Relaxed structures from a DFT study of interstitial O near the interface of amorphous HfO2 on amorphous InGaZnO4

They can include metastable forms and reference structures, such as a clean host or a free molecule. Learned potentials proposed many of the starting structures, and made any amorphous part.

A periodic cell (Ga20Hf40In20O161Zn20), relaxed in r2SCAN:
261
Lattice="11 0 0 0 11 0 0 0 26.3517" pbc="T T T"
O 7.879 1.05 0.058
O 6.067 8.419 0.122
In 1.72 9.303 0.261
O 5.167 0.1 0.494
O 4.396 5.739 0.469
Ga 0.882 4.341 0.725
O 3.448 8.276 0.696
In 9.527 2.18 0.89
O 10.398 5.613 0.908
Zn 5.238 2.045 1.004
O 0.204 7.973 1.127
O 7.644 9.793 1.536
Zn 6.981 7.501 1.604
O 7.19 5.434 1.69
In 4.846 9.574 1.845
In 1.883 1.045 1.926
In 9.7 9.567 1.869
O 0.738 10.302 1.867
O 0.758 2.849 1.992
O 1.853 5.37 1.995
Zn 7.272 0.612 2.066
O 3.661 2.158 2.205
Ga 9 5.525 2.244
In 3.641 6.611 2.246
O 8.787 7.468 2.321
O 6.63 2.438 2.355
Ga 0.648 6.766 2.472
O 9.228 3.677 2.644
O 9.256 0.881 2.655
O 5.371 7.758 2.804
Zn 2.951 3.776 2.908
Zn 6.195 4.225 2.904
O 3.199 10.446 2.856
O 1.973 7.832 3.137
O 5.85 10.873 3.399
O 4.508 4.882 3.475
Ga 1.602 9.62 3.59
Zn 4.23 0.944 3.723
O 10.46 5.939 3.655
Zn 8.148 2.462 3.848
In 0.102 3.853 3.796
O 10.333 9.308 3.938
O 1.222 0.639 4.104
O 7.662 6.003 4.538
In 9.124 7.617 4.526
In 10.188 0.397 4.599
O 1.991 4.006 4.594
In 5.792 7.205 4.778
Ga 6.838 10.395 4.847
O 3.67 6.826 4.947
O 6.77 3.282 5.028
O 7.297 8.67 5
O 8.164 0.695 5.232
O 10.184 2.654 5.2
O 3.734 1.748 5.396
O 2.051 9.441 5.446
In 3.647 4.811 5.56
Ga 7.261 4.82 5.891
In 2.014 0.642 6.097
Zn 5.426 2.176 6.064
Ga 2.989 8.014 6.125
O 5.961 0.102 6.325
O 5.634 5.608 6.325
O 9.915 7.537 6.479
O 10.954 10.765 6.5
O 4.753 8.475 6.706
Zn 0.384 8.82 6.773
Ga 10.62 3.075 6.945
Ga 7.729 0.991 7.087
O 0.068 4.787 7.427
O 8.335 4.903 7.391
O 1.819 7.445 7.407
Ga 4.866 10.149 7.467
O 0.989 1.946 7.605
O 3.27 4.5 7.581
Ga 9.753 6.115 7.586
O 6.455 2.261 7.701
Zn 5.545 6.969 7.733
O 3.131 10.732 7.705
O 9.181 2.182 7.765
Zn 1.735 5.623 8.097
O 8.448 10.606 8.066
In 10.388 0.411 8.444
O 7.191 7.271 8.681
O 0.579 9.553 8.828
In 7.785 3.477 8.923
O 5.739 10.416 9.038
Zn 2.009 2.291 9.164
Ga 4.189 4.535 9.263
O 4.498 6.444 9.255
O 10.241 6.694 9.324
In 7.548 9.195 9.25
Ga 2.363 10.001 9.253
Zn 5.489 1.394 9.434
O 3.923 2.675 9.546
O 6.083 4.477 10.006
O 3.633 8.908 9.99
O 2.389 5.398 10.104
Ga 10.878 8.352 10.064
O 2.135 0.475 10.277
O 7.162 1.964 10.275
O 10.077 0.948 10.411
Ga 3.14 7.144 10.534
O 9.021 3.975 10.567
In 6.316 6.594 10.552
O 9.254 9.052 10.597
Ga 9.619 5.701 10.769
O 1.323 2.764 10.943
O 1.381 7.917 11.047
O 6.476 8.771 11.081
Ga 4.91 9.84 11.096
O 5.048 0.667 11.301
In 8.294 0.644 11.356
Zn 0.635 0.61 11.557
In 3.378 1.837 11.563
Ga 1.692 4.418 11.636
O 8.168 6.435 11.61
Zn 6.735 3.326 11.703
O 10.99 5.227 11.889
O 4.531 6.745 11.869
O 3.48 3.913 12.135
In 9.862 3.22 12.418
In 8.558 8.447 12.544
O 0.26 9.945 12.541
O 4.22 9.405 12.773
O 7.917 2.163 12.879
Ga 4.441 5.229 12.878
Ga 1.044 8.323 12.936
O 8.039 10.497 13.019
O 6.164 4.524 13.133
O 10.762 1.549 13.191
O 2.628 0.996 13.303
O 10.37 7.491 13.338
O 2.001 6.692 13.4
Zn 5.504 8.242 13.481
O 1.152 3.91 13.572
Zn 7.749 5.775 13.691
O 7.202 7.608 13.836
O 9.375 4.584 13.957
Zn 10.28 10.704 13.957
Hf 0.192 5.729 14.1
Zn 3.261 10.311 14.134
Hf 1.426 2.117 14.44
Hf 7.418 0.965 14.612
O 4.231 5.516 14.705
O 1.833 8.856 14.708
O 5.652 2.257 15.058
Hf 2.963 7.144 15.24
O 4.706 8.203 15.317
Hf 5.644 4.236 15.386
O 8.962 10.872 15.38
O 0.659 0.298 15.495
O 7.327 5.181 15.644
O 8.434 2.348 15.709
O 6.085 10.828 15.711
O 2.887 2.624 15.805
O 1.59 5.695 15.759
O 0.123 2.761 15.935
O 10.14 6.019 15.878
O 3.33 10.723 16.037
Hf 9.153 4.265 16.184
Hf 4.518 1.24 16.501
Hf 9.996 1.149 16.566
Hf 1.311 9.733 16.703
Hf 5.846 9.032 16.758
O 7.529 8.062 16.929
O 2.406 7.877 17.111
O 10.796 8.273 17.115
O 5.38 4.308 17.329
Hf 1.744 3.341 17.438
Hf 0.541 6.392 17.406
O 10.837 4.328 17.603
O 10.5 10.619 17.824
O 5.101 7.427 17.928
O 5.873 1.518 18.009
O 8.294 4.62 17.963
Hf 9.05 8.771 18.137
O 3.466 2.208 18.193
Hf 6.767 6.113 18.181
O 9.344 1.985 18.3
O 2.25 10.268 18.35
O 2.035 5.191 18.366
O 5.104 9.969 18.48
O 7.973 10.422 18.563
O 1.031 2.033 18.707
Hf 3.558 8.526 18.978
Hf 5.192 3.207 19.079
O 8.175 7.186 19.194
Hf 9.858 3.791 19.307
O 10.646 6.098 19.327
Hf 9.697 0.432 19.646
Hf 6.328 0.285 19.74
Hf 2.566 0.849 19.677
O 5.915 5.298 19.732
O 1.733 7.747 19.702
O 3.456 4.405 19.964
O 10.023 8.943 19.967
O 6.818 2.502 20.15
Hf 1.523 5.701 20.323
O 4.546 1.278 20.357
O 0.548 0.183 20.624
O 8.67 4.778 20.562
O 4.318 7.659 20.646
O 3.004 9.936 20.614
O 0.455 4.046 20.733
O 9.724 2.209 20.76
O 8.129 0.183 20.922
Hf 9.325 6.691 20.917
O 4.367 3.809 20.965
Hf 0.844 9.105 21.021
O 2.321 2.045 21.389
O 5.996 9.948 21.433
Hf 4.694 5.842 21.612
Hf 7.503 3.557 21.71
O 0.223 7.023 21.741
O 7.928 7.824 21.845
Hf 0.413 2.241 21.861
O 2.606 5.958 22.014
Hf 4.201 9.225 22.241
O 6.516 5.208 22.315
Hf 4.116 2.232 22.442
Hf 7.917 9.775 22.378
O 2.108 8.697 22.61
O 10.076 9.547 22.57
O 4.039 0.195 22.876
O 6.154 2.396 22.867
O 8.999 5.684 22.874
O 5.103 7.378 23.065
O 8.682 2.931 23.24
O 4.124 4.235 23.279
O 0.628 0.808 23.453
O 0.401 3.379 23.526
Hf 1.546 6.967 23.451
Hf 7.284 6.726 23.561
O 8.516 0.123 24.008
O 7.26 8.764 24.108
Hf 9.701 4.415 24.337
O 3.257 2.043 24.355
Hf 10.406 10.412 24.362
O 3.975 9.233 24.521
O 6.113 0.305 24.591
Hf 7.311 1.989 24.573
O 0.115 6.013 24.609
O 2.966 6.344 24.721
Hf 4.12 0.184 24.936
O 5.911 5.861 24.901
O 0.622 8.628 24.888
Hf 1.19 2.05 25.016
Hf 4.005 4.361 25.218
O 8.5 6.335 25.277
Hf 4.591 7.41 25.355
O 8.258 3.587 25.619
O 5.585 3.078 25.74
Hf 7.29 10.022 25.789
O 10.781 0.812 25.919
O 10.75 3.355 25.931
Hf 10.167 7.269 25.865
O 9.307 9.247 25.896
O 2.267 3.673 26.023
O 2.367 0.353 26.149
Zn 6.88 4.828 26.238

A periodic cell (Ga20Hf40In20O161Zn20), relaxed in r2SCAN:
261
Lattice="11 0 0 0 11 0 0 0 26.3517" pbc="T T T"
O 7.948 1.097 0.069
O 6.04 8.416 0.127
In 1.709 9.331 0.24
O 5.209 0.099 0.496
O 4.31 5.758 0.458
Ga 0.799 4.328 0.717
O 3.422 8.297 0.69
O 10.327 5.583 0.846
Zn 5.214 2.037 1.04
In 9.653 2.059 0.976
O 0.191 7.954 1.129
O 7.632 9.803 1.533
Zn 6.942 7.454 1.583
O 7.162 5.398 1.67
In 4.846 9.568 1.837
In 1.89 1.03 1.918
In 9.682 9.534 1.881
O 0.734 10.288 1.869
O 0.685 2.798 1.966
O 1.79 5.339 2.002
Zn 7.262 0.614 2.066
O 3.633 2.156 2.232
Ga 8.972 5.497 2.22
In 3.607 6.613 2.241
O 8.751 7.445 2.295
O 6.604 2.408 2.409
Ga 0.635 6.771 2.485
O 9.258 0.819 2.691
O 9.212 3.654 2.656
O 5.35 7.741 2.797
O 3.201 10.443 2.849
Zn 2.941 3.79 2.901
Zn 6.192 4.207 2.934
O 1.972 7.819 3.142
O 5.84 10.852 3.406
O 4.498 4.88 3.473
O 10.433 5.929 3.631
Ga 1.613 9.614 3.587
Zn 4.233 0.936 3.737
In 0.087 3.845 3.796
Zn 8.142 2.446 3.88
O 10.324 9.271 3.938
O 1.218 0.617 4.106
O 7.644 5.978 4.524
In 9.105 7.589 4.521
In 10.191 0.359 4.621
O 1.976 3.994 4.586
In 5.774 7.188 4.771
Ga 6.835 10.378 4.847
O 6.759 3.273 5.047
O 3.654 6.805 4.951
O 7.287 8.649 4.995
O 8.166 0.676 5.239
O 10.179 2.635 5.2
O 3.733 1.745 5.407
O 2.061 9.429 5.439
In 3.64 4.789 5.561
Ga 7.257 4.813 5.901
In 2.021 0.62 6.097
Zn 5.426 2.157 6.086
Ga 2.989 8.001 6.13
O 5.963 0.087 6.325
O 5.63 5.602 6.326
O 9.913 7.511 6.47
O 10.962 10.735 6.512
O 4.756 8.455 6.7
Zn 0.379 8.794 6.784
Ga 10.624 3.058 6.946
Ga 7.739 0.965 7.095
O 0.073 4.771 7.423
O 8.342 4.886 7.389
O 1.817 7.435 7.41
Ga 4.877 10.126 7.467
O 0.994 1.924 7.596
O 3.273 4.478 7.58
Ga 9.759 6.099 7.59
O 6.472 2.235 7.713
Zn 5.562 6.962 7.735
O 3.141 10.707 7.701
O 9.192 2.16 7.77
Zn 1.74 5.608 8.099
O 8.467 10.58 8.067
In 10.399 0.396 8.458
O 7.208 7.258 8.685
O 0.589 9.537 8.842
In 7.799 3.46 8.932
O 5.761 10.392 9.027
Zn 2.046 2.273 9.131
Ga 4.215 4.514 9.257
O 4.514 6.425 9.251
O 10.262 6.69 9.322
In 7.568 9.179 9.266
Ga 2.377 9.98 9.252
Zn 5.521 1.362 9.43
O 3.954 2.647 9.515
O 6.104 4.46 9.987
O 3.653 8.892 9.987
O 2.391 5.399 10.081
Ga 10.9 8.338 10.087
O 2.157 0.456 10.271
O 7.185 1.943 10.297
O 10.077 0.929 10.425
O 9.069 3.964 10.537
Ga 3.157 7.131 10.528
In 6.331 6.577 10.554
O 9.276 9.038 10.622
Ga 9.649 5.691 10.765
O 1.353 2.744 10.905
O 1.406 7.908 11.073
O 6.491 8.762 11.088
Ga 4.918 9.815 11.114
O 5.075 0.642 11.292
In 8.302 0.608 11.389
Zn 0.657 0.604 11.541
In 3.405 1.817 11.538
Ga 1.721 4.394 11.595
O 8.191 6.419 11.602
Zn 6.716 3.268 11.716
O 0.025 5.215 11.878
O 4.539 6.737 11.862
O 3.539 3.91 12.043
In 9.867 3.202 12.39
In 8.601 8.434 12.579
O 0.303 9.958 12.569
O 4.226 9.389 12.79
O 7.961 2.145 12.897
Ga 4.454 5.214 12.865
Ga 1.075 8.336 12.967
O 6.165 4.494 13.098
O 8.098 10.481 13.075
O 10.845 1.578 13.165
O 2.708 1 13.307
O 10.414 7.471 13.333
O 1.283 3.944 13.519
O 2.027 6.715 13.464
Zn 5.519 8.235 13.5
Zn 7.742 5.745 13.61
O 7.212 7.586 13.819
O 9.421 4.597 13.917
Zn 10.355 10.752 13.986
Hf 0.256 5.699 14.084
Zn 3.309 10.317 14.176
Hf 1.499 2.15 14.406
Hf 7.515 0.97 14.677
O 4.254 5.526 14.687
O 1.852 8.867 14.761
O 5.723 2.268 15.098
Hf 2.985 7.13 15.288
O 4.704 8.214 15.335
Hf 5.644 4.241 15.41
O 9.098 10.957 15.426
O 0.765 0.357 15.506
O 7.34 5.165 15.534
O 8.533 2.388 15.727
O 2.962 2.667 15.782
O 0.17 2.915 15.806
O 1.673 5.602 15.848
O 6.169 10.847 15.761
O 10.224 6.033 15.851
Hf 9.155 4.32 16.106
O 3.445 10.728 16.073
Hf 4.544 1.3 16.528
Hf 10.162 1.269 16.634
Hf 1.264 9.735 16.705
Hf 5.802 9.083 16.789
O 7.463 8.06 16.934
O 2.352 7.841 17.148
O 10.77 8.275 17.085
Hf 1.749 3.383 17.363
O 5.391 4.322 17.353
Hf 0.558 6.424 17.413
O 10.807 4.319 17.66
O 10.43 10.59 17.803
O 8.227 4.691 17.863
O 5.028 7.437 17.93
O 5.831 1.505 18.076
Hf 9.008 8.778 18.119
O 0.949 1.787 18.16
O 3.422 2.322 18.247
Hf 6.658 6.159 18.229
O 9.246 1.976 18.296
O 2.243 10.248 18.336
O 2.012 5.128 18.59
O 5.072 9.937 18.561
O 7.895 10.4 18.573
Hf 3.497 8.515 19.031
Hf 5.157 3.231 19.191
Hf 9.627 3.822 19.227
O 10.5 6.27 19.228
O 8.03 7.267 19.24
Hf 9.602 0.408 19.626
Hf 2.463 0.834 19.628
O 5.669 5.356 19.726
O 1.623 7.793 19.723
Hf 6.256 0.258 19.759
O 9.937 9.041 19.959
O 6.793 2.593 20.23
O 4.499 1.295 20.371
O 8.382 4.867 20.384
Hf 1.268 5.79 20.363
O 0.487 0.232 20.545
O 1.791 2.643 20.56
O 2.943 9.967 20.627
O 9.608 2.242 20.695
O 4.214 7.641 20.695
O 10.99 4.304 20.831
O 8.06 0.19 20.942
O 4.153 3.792 20.88
Hf 9.215 6.658 20.874
Hf 0.743 9.164 21.042
O 5.965 9.911 21.46
Hf 4.609 5.737 21.607
O 2.276 1.797 21.678
O 0.092 7.085 21.748
Hf 7.598 3.617 21.784
Hf 0.205 2.366 21.898
O 7.936 7.809 21.901
O 2.477 5.906 21.958
O 6.446 5.218 22.297
Hf 4.15 9.246 22.264
Hf 4.257 2.365 22.403
Hf 7.883 9.763 22.383
O 2.05 8.71 22.611
O 10.079 9.583 22.557
O 8.866 5.482 22.775
O 4.069 0.262 22.87
O 6.257 2.471 22.943
O 5.048 7.397 23.101
O 8.923 2.796 23.175
O 4.139 4.303 23.264
O 0.495 0.887 23.442
Hf 1.503 6.972 23.422
O 0.497 3.49 23.538
Hf 7.192 6.715 23.564
O 8.517 0.099 24.012
O 7.199 8.785 24.113
O 3.274 2.13 24.339
Hf 9.698 4.443 24.32
Hf 10.407 10.411 24.371
Hf 7.476 1.927 24.531
O 3.952 9.296 24.521
O 6.14 0.36 24.609
O 0.065 6.049 24.57
O 2.912 6.375 24.698
Hf 4.142 0.26 24.908
O 5.863 5.885 24.93
O 0.596 8.644 24.892
Hf 1.198 2.07 24.983
Hf 3.937 4.376 25.227
O 8.497 6.399 25.172
Hf 4.543 7.44 25.333
O 8.123 3.688 25.393
Hf 7.257 10.02 25.8
O 10.847 0.756 25.938
O 5.466 3.155 25.857
O 10.666 3.297 25.91
Hf 10.135 7.29 25.855
O 9.28 9.254 25.899
O 2.191 3.701 26.025
O 2.399 0.389 26.136
Zn 6.749 4.748 26.254

A periodic cell (Ga20Hf40In20O161Zn20, charge +1, net moment 1 μB), relaxed in r2SCAN:
261
Lattice="11 0 0 0 11 0 0 0 26.3517" pbc="T T T"
O 7.903 1.038 0.064
O 6.073 8.384 0.11
In 1.731 9.292 0.272
O 4.369 5.695 0.418
O 5.178 0.081 0.496
Ga 0.884 4.329 0.717
O 3.455 8.248 0.683
In 9.553 2.15 0.923
O 10.377 5.571 0.861
Zn 5.236 2.043 1.011
O 0.227 7.938 1.134
O 7.634 9.777 1.538
Zn 6.984 7.478 1.606
O 7.183 5.412 1.694
In 1.881 1.03 1.936
In 9.698 9.549 1.878
In 4.856 9.555 1.854
O 0.743 10.282 1.864
O 0.755 2.833 1.981
O 1.849 5.355 1.989
Zn 7.275 0.597 2.079
O 3.658 2.143 2.201
Ga 9.005 5.5 2.218
In 3.655 6.572 2.224
O 8.797 7.447 2.296
O 6.637 2.421 2.35
Ga 0.673 6.762 2.498
O 9.231 3.653 2.643
O 9.267 0.842 2.659
O 5.37 7.731 2.794
O 3.203 10.433 2.843
Zn 2.959 3.758 2.916
Zn 6.217 4.202 2.953
O 2.006 7.822 3.137
O 5.849 10.856 3.403
O 4.511 4.872 3.468
O 10.461 5.92 3.634
Ga 1.616 9.605 3.596
Zn 4.232 0.929 3.724
In 0.105 3.838 3.796
Zn 8.163 2.443 3.87
O 10.34 9.28 3.937
O 1.225 0.62 4.102
O 7.658 5.989 4.532
In 9.123 7.594 4.521
In 10.192 0.369 4.609
O 1.992 3.997 4.59
In 5.787 7.193 4.779
Ga 6.838 10.382 4.854
O 6.764 3.282 5.012
O 3.671 6.814 4.958
O 7.297 8.656 4.984
O 8.165 0.686 5.231
O 10.182 2.639 5.197
O 3.734 1.739 5.391
O 2.062 9.433 5.448
In 3.645 4.802 5.566
Ga 7.262 4.812 5.894
In 2.018 0.629 6.101
Zn 5.423 2.166 6.067
Ga 2.994 8.005 6.136
O 5.965 0.092 6.33
O 5.635 5.596 6.328
O 9.918 7.521 6.472
O 10.959 10.75 6.504
O 4.759 8.467 6.71
Zn 0.385 8.806 6.779
Ga 10.622 3.063 6.945
Ga 7.73 0.982 7.09
O 0.07 4.776 7.423
O 8.337 4.893 7.389
O 1.818 7.439 7.414
Ga 4.87 10.139 7.474
O 0.989 1.933 7.608
O 3.269 4.487 7.585
Ga 9.757 6.104 7.585
O 6.458 2.259 7.695
Zn 5.549 6.958 7.734
O 3.136 10.725 7.711
O 9.183 2.171 7.766
Zn 1.734 5.613 8.098
O 8.452 10.596 8.067
In 10.389 0.404 8.451
O 7.193 7.262 8.687
O 0.581 9.551 8.835
In 7.787 3.472 8.922
O 5.744 10.41 9.044
Zn 2.014 2.28 9.164
Ga 4.19 4.526 9.265
O 4.499 6.435 9.257
O 10.244 6.688 9.323
In 7.553 9.186 9.253
Ga 2.366 9.996 9.259
Zn 5.488 1.386 9.434
O 3.925 2.666 9.55
O 6.085 4.47 10.011
O 3.638 8.902 9.993
O 2.387 5.392 10.104
Ga 10.882 8.345 10.066
O 2.143 0.468 10.287
O 7.16 1.959 10.271
O 10.07 0.947 10.42
Ga 3.14 7.139 10.531
O 9.028 3.971 10.561
In 6.316 6.588 10.553
O 9.26 9.045 10.603
Ga 9.624 5.697 10.768
O 1.321 2.751 10.947
O 1.384 7.911 11.054
O 6.483 8.768 11.09
Ga 4.912 9.834 11.1
O 5.059 0.661 11.31
In 8.281 0.634 11.352
Zn 0.634 0.621 11.555
In 3.385 1.829 11.568
Ga 1.694 4.407 11.627
O 8.17 6.423 11.616
Zn 6.718 3.316 11.698
O 10.995 5.221 11.893
O 4.531 6.745 11.871
O 3.483 3.91 12.126
In 9.852 3.212 12.406
In 8.556 8.441 12.543
O 0.283 9.961 12.554
O 4.218 9.401 12.779
O 7.909 2.159 12.88
Ga 4.431 5.23 12.877
Ga 1.047 8.331 12.939
O 8.062 10.498 13.03
O 6.153 4.514 13.134
O 10.769 1.563 13.208
O 2.649 1.017 13.33
O 10.377 7.491 13.335
O 2.007 6.706 13.42
Zn 5.504 8.238 13.48
O 1.179 3.924 13.579
Zn 7.753 5.772 13.663
O 7.202 7.607 13.84
Zn 10.269 10.712 13.946
O 9.388 4.581 13.954
Hf 0.204 5.729 14.092
Zn 3.255 10.314 14.131
Hf 1.429 2.134 14.447
Hf 7.424 0.963 14.613
O 4.232 5.518 14.709
O 1.831 8.864 14.728
O 5.65 2.251 15.063
Hf 2.964 7.149 15.251
O 4.708 8.201 15.329
Hf 5.654 4.236 15.358
O 8.968 10.879 15.388
O 0.666 0.318 15.507
O 7.337 5.174 15.607
O 8.441 2.355 15.707
O 6.09 10.825 15.722
O 2.886 2.626 15.837
O 1.606 5.688 15.783
O 10.155 6.023 15.875
O 0.131 2.791 15.953
O 3.342 10.724 16.042
Hf 9.151 4.279 16.163
Hf 4.516 1.24 16.497
Hf 10.004 1.163 16.561
Hf 1.302 9.749 16.703
Hf 5.837 9.035 16.763
O 7.504 8.03 16.949
O 2.388 7.892 17.129
O 10.777 8.291 17.108
O 5.422 4.302 17.325
Hf 0.539 6.422 17.396
Hf 1.754 3.374 17.454
O 10.848 4.348 17.643
O 10.484 10.628 17.826
O 8.264 4.636 17.938
O 5.076 7.433 17.945
O 5.922 1.483 18.011
Hf 9.035 8.762 18.145
O 3.521 2.243 18.216
Hf 6.723 6.134 18.202
O 9.328 1.981 18.301
O 2.052 5.261 18.417
O 2.252 10.3 18.352
O 5.097 9.969 18.507
O 7.945 10.406 18.566
O 1.054 2.033 18.692
Hf 5.32 3.148 19.029
Hf 3.522 8.552 18.992
O 8.103 7.21 19.234
Hf 9.794 3.78 19.285
O 10.582 6.186 19.298
Hf 9.68 0.424 19.648
Hf 2.558 0.874 19.679
O 5.795 5.286 19.747
O 1.692 7.811 19.73
Hf 6.334 0.222 19.761
O 9.986 8.995 19.971
O 6.848 2.545 20.195
O 2.735 3.969 20.181
Hf 1.394 5.783 20.349
O 4.576 1.35 20.393
O 8.583 4.795 20.493
O 0.529 0.204 20.614
O 4.001 3.989 20.618
O 3.016 9.981 20.624
O 4.304 7.681 20.657
O 9.681 2.211 20.769
O 0.322 4.095 20.752
O 8.116 0.163 20.93
Hf 9.275 6.663 20.91
Hf 0.791 9.153 21.051
O 5.993 9.934 21.442
O 2.296 1.985 21.457
Hf 4.704 5.9 21.648
Hf 7.584 3.567 21.779
O 0.171 7.022 21.758
Hf 0.373 2.267 21.884
O 7.941 7.804 21.884
O 2.596 6.004 21.959
O 6.502 5.199 22.3
Hf 4.181 9.236 22.253
Hf 4.161 2.196 22.407
Hf 7.929 9.763 22.401
O 2.09 8.714 22.608
O 10.092 9.548 22.572
O 8.948 5.557 22.842
O 4.06 0.205 22.888
O 6.19 2.406 22.877
O 4.137 4.212 23.119
O 5.11 7.392 23.072
O 8.749 2.862 23.288
Hf 1.533 6.979 23.447
O 0.606 0.817 23.453
O 0.432 3.397 23.537
Hf 7.288 6.702 23.583
O 8.525 0.09 24.02
O 7.267 8.745 24.117
O 3.307 2.08 24.346
Hf 9.703 4.407 24.381
Hf 10.415 10.406 24.387
O 3.973 9.234 24.523
O 6.128 0.295 24.596
Hf 7.336 1.973 24.598
O 0.109 6.016 24.592
O 2.984 6.306 24.649
O 5.895 5.824 24.876
O 0.634 8.614 24.894
Hf 4.136 0.187 24.955
Hf 1.203 2.039 25.014
Hf 3.989 4.329 25.12
O 8.516 6.336 25.242
Hf 4.586 7.39 25.361
O 8.23 3.603 25.622
O 5.565 3.072 25.732
Hf 7.293 10.002 25.798
O 10.805 0.784 25.926
O 10.749 3.31 25.932
Hf 10.175 7.26 25.876
O 9.317 9.234 25.912
O 2.261 3.691 25.983
O 2.38 0.358 26.138
Zn 6.798 4.777 26.27
